Task: estimate the r²SCAN, with a core hole result for monoclinic Zn2H4C(CO3)2 (Cm) (element: C).
Answer: average C 1s binding energy (core-hole method) 285.95 eV and ΔE_B of C 1s (max − min over sites) 5.59 eV